DFT-r2SCAN run on RhAuBi2 (space group #164) finished: magnetic moment per atom = 0.00 μ_B/atom